Calculated properties

CrLi$_3$Na$_3$Br$_8$ [C2/m, #12] by r2SCAN+U+rVV10 -> nearest-neighbour bond length d(Cr–Br) 2.59 Å, nearest-neighbour bond length d(Li–Br) 2.72 Å, nearest-neighbour bond length d(Na–Br) 2.89 Å
InPt$_3$Sr$_2$Si$_4$ [P$\bar{4}$m2, #115] by r2SCAN -> modulus of rigidity (G) 46.5 GPa, Young's modulus E 123 GPa, ν 0.32, volumetric mass density 8.55 g/cm^3, B 114 GPa, universal anisotropic index 0.18
NbCrMnO$_6$ [P4$_2$nm, #102] by HSE06 -> calculated E$_{gap}$ 2.46 eV
PdCo$_2$Se$_4$ [Fd$\bar{3}$m, #227] by r2SCAN -> formation energy -0.34 eV/atom